Within DFT-r2SCAN, the (110) surface of LiAlGeS4 in I-4 is found to have a surface energy of 0.63 J/m².

Within DFT-r2SCAN, the (11-22) surface of BaRu2O6 in P-31m is found to have a surface energy of 0.76 J/m².

The (001) surface of B19 TiPd in Pmma was studied in DFT-r2SCAN, where its surface energy equals 1.68 J/m².

Within DFT-r2SCAN, the (100) surface of cotunnite-type CaH2 in Pnma is found to have a surface energy of 0.62 J/m².

Within DFT-r2SCAN, the (011) facet of Li2TeS3 in P21/c, #14 is found to have a surface energy of 0.20 J/m².

Within r2SCAN+rVV10, the (010) facet of AgIn2AsSe2 in Cm, #8 is found to have a surface energy of 0.53 J/m².

The (100) facet of Tl2MnSnTe4 in I-42m, #121 was studied in r2SCAN+rVV10, where its surface energy equals 0.32 J/m².

The (111) surface of CsVN2 in Fd-3m was studied in DFT-r2SCAN (remark: may be polar), where its surface energy equals 1.14 J/m².

Within DFT-r2SCAN, the (021) surface of Mn3Ir5 in Cmmm is found to have a surface energy of 2.65 J/m².

Within DFT-r2SCAN, the (10-14) facet of Fe6Zn in R-3m, #166 is found to have a surface energy of 2.36 J/m².

The (11-21) facet of hexagonal tantalum disilicide was studied in DFT-r2SCAN, where its surface energy equals 2.10 J/m².

The (0001) facet of MnCo2Al4 in R-3m, #166 was studied in DFT-r2SCAN, where its surface energy equals 1.92 J/m².

The (001) surface of Ba4Bi2O in I4/mmm was studied in r2SCAN+rVV10, where its surface energy equals 0.40 J/m².

Within DFT-r2SCAN, the (21-31) facet of ThFe4Co in P-6m2, #187 is found to have a surface energy of 2.06 J/m².

The (3-1-21) facet of Pd4Al3Ge in R3, #146 was studied in DFT-r2SCAN, where its surface energy equals 1.37 J/m².

Within DFT-r2SCAN, the (101) facet of CuPN2 in I-42d, #122 (remark: may be polar) is found to have a surface energy of 1.77 J/m².

Within DFT-r2SCAN, the (331) facet of half-Heusler lithium zinc arsenide in F-43m, #216 is found to have a surface energy of 0.59 J/m².

The (01-12) surface of MnTi3V2(PO4)6 in R3 was studied in r2SCAN+U (remark: may be polar), where its surface energy equals 0.85 J/m².

Within DFT-r2SCAN, the (151) surface of MnPd5 in Cmmm is found to have a surface energy of 1.69 J/m².

Within DFT-r2SCAN, the (110) facet of FeAl (iron monoaluminide) in P4/mmm, #123 is found to have a surface energy of 1.90 J/m².

Within DFT-r2SCAN, the (112) facet of V8MoCr2 in C2/m, #12 is found to have a surface energy of 2.54 J/m².

The (911) surface of In7Te in Cmmm was studied in r2SCAN+rVV10 (remark: perhaps lowered by a distortion), where its surface energy equals 0.39 J/m².

Within DFT-r2SCAN, the (20-23) facet of HgTi3N2 in P63/mmc, #194 is found to have a surface energy of 1.82 J/m².

Within DFT-r2SCAN, the (110) surface of YZr4N4 in I4/m is found to have a surface energy of 1.91 J/m².

The (112) facet of Li2HgGeSe4 in I-42m, #121 was studied in DFT-r2SCAN, where its surface energy equals 0.40 J/m².

The (010) facet of CsLiCd3O4 in Cm, #8 was studied in DFT-r2SCAN, where its surface energy equals 0.78 J/m².

Within r2SCAN+rVV10, the (01-18) surface of Sr3(AsO4)2 in R-3m is found to have a surface energy of 0.96 J/m².

The (321) facet of Co2B (dicobalt boride) in I4/mcm, #140 was studied in DFT-r2SCAN, where its surface energy equals 2.79 J/m².

The (210) surface of Fe13Co3 in P4/mmm was studied in DFT-r2SCAN, where its surface energy equals 2.70 J/m².

The (10-11) facet of BaCa2P2 in P-3m1, #164 was studied in r2SCAN+rVV10, where its surface energy equals 0.61 J/m².

The (110) facet of Fe8Pt in I4/mmm, #139 was studied in DFT-r2SCAN, where its surface energy equals 2.36 J/m².

The (101) facet of La5Ge6 in Cmmm, #65 was studied in DFT-r2SCAN, where its surface energy equals 0.78 J/m².